Within r2SCAN+SOC, ScPdGa (space group #62) is found to have an atomic volume of 17.2 A^3/atom.

Within r2SCAN+D3(BJ), a (001)-oriented Zr$_8$Cu surface (space group #139) (film 4.2 angstroms in thickness) is found to have a surface energy of 1.63 J/m².

Sc$_6$Co$_3$AsP$_2$ (space group #5) was studied in SevenNet-0 (machine-learned potential), where its atomic volume equals 17.0 A^3/atom.

BaMgSeSO$_8$ (space group #146) was studied in v2-sregTM, where its average electron effective mass equals 0.68 m₀.